Computed values

formula & symmetry & theory & alloy formation enthalpy from the P21 parent compounds TlBiF$_{4}$ and InBiF$_{4}$ [meV atom⁻¹] \\
\hline
Bi$_{2}$InTlF$_{8}$ & Cm, #8 & GGA-PBE & 0.513 \\